DFT results

According to transition-state theory on HSE06-D3(BJ)//r2SCAN+rVV10, the reaction GeH2(g) + H* → GeH3* (insertion in a surface bond) at a surface Si atom on H-passivated Si(001)-(2×1) (lateral cell area of 2.36 nm²) (remark: not checked against measurements) has a log10 of the rate constant of crossing the barrier in s⁻¹ (from the adsorbed state, 400 °C) of 11.4, a log10 of the rate constant of crossing the barrier in s⁻¹ (from the adsorbed state, 600 °C) of 11.9, a log10 of the rate constant of crossing the barrier in s⁻¹ (from the adsorbed state, 800 °C) of 12.3 and a log10 of the rate constant of crossing the barrier in s⁻¹ (from the adsorbed state, 1000 °C) of 12.5.
At the transition-state theory on ωB97M-V//r2SCAN+rVV10 level, the reaction SnH3* → SnH* + H2(g) (elimination from an adsorbed fragment; the group's H leaves with one of its own H atoms) at two bonded surface atoms (Ge-SnH3 and Ge-H) on otherwise hydrogen-terminated Si(110) surface (lateral cell area of 1.25 nm²) (remark: not checked against measurements; a higher saddle may lie on the way; the surface rearranged as it relaxed) shows a log10 of the rate constant of crossing the barrier in s⁻¹ (400 °C) of 1.6, a log10 of the rate constant of crossing the barrier in s⁻¹ (600 °C) of 4.2, a log10 of the rate constant of crossing the barrier in s⁻¹ (800 °C) of 5.9 and a log10 of the rate constant of crossing the barrier in s⁻¹ (1000 °C) of 7.0.
At the transition-state theory on ωB97M-V//r2SCAN+rVV10 level, the reaction O-HfCl(OH)2* + H2O → O-Hf(OH)3* + HCl (co-reactant's ligand exchange; following O-H* + HfCl4 → O-HfCl3* + HCl and then O-HfCl3* + H2O → O-HfCl2(OH)* + HCl and then O-HfCl2(OH)* + H2O → O-HfCl(OH)2* + HCl; the grafted Hf is bonded to one O and one OH of the surface) on OH-terminated α-cristobalite SiO2(101), 4.9 single SiOH/nm² (lateral cell area of 1.63 nm²) (remark: r2SCAN+rVV10 missed its lab check on barriers; the products lie above the transition state; the saddle may be that of another motion) shows a log10 of the rate constant of crossing the barrier in s⁻¹ (from the adsorbed state, 300 °C) of 5.4 and a log10 of the rate constant of crossing the barrier in s⁻¹ (from the adsorbed state, 400 °C) of 6.5.